{"compound": "PbO(100)/Sr4As2O(101)", "method": "r2SCAN+rVV10 with HSE06 band edges", "VBM of PbO relative to Sr4As2O [eV]": -2.02, "CBM of PbO relative to Sr4As2O [eV]": -0.87}
{"compound": "R-3m RbLaSe2(10-11) on C2/m PaOBr3(001)", "method": "r2SCAN+rVV10 with HSE06 band edges", "VBM of RbLaSe2 relative to PaOBr3 [eV]": 1.87, "CBM of RbLaSe2 relative to PaOBr3 [eV]": 1.94}